r²SCAN run on amorphous Ga-Zn-O with Ga:Zn = 2:1, O atom (bonded to 2 Ga and 2 Zn; to 2 Ga and 1 Zn without the defect; 2.64 Å from the defect) at interstitial H (charge -1; as H on metal; nearest metals Ga at 1.6 Å, Ga at 2.5 Å, Zn at 2.6 Å, Ga at 2.9 Å and Ga at 3.1 Å) (remark: not checked against measurements; a learned potential made the glass; usually not the lowest form at this charge; without the cell's charged background, about 0.2 eV higher per unit of positive charge; with the core hole its sign may differ) finished: O 1s binding energy shift in the initial-state approximation, relative to the O mean in the pristine film = -0.52 eV, initial-state O 1s core-level shift (CLS) from the same atom's binding energy in the pristine structure = -0.33 eV
r²SCAN + T-matrix and Boltzmann transport run on BN in F-43m, Fe on B's site, charge -2, 3 unpaired electrons, no free-carrier scattering, 1e20 defects/cm³ (remark: this method missed its lab check on dopants that give free carriers; the defect's scattering is probably a little low; leaves out scattering by the defect's spin or reorientation) finished: κL at 200 K = 515 W/(m K), κL at 400 K = 275 W/(m K), κL at 600 K = 231 W/(m K)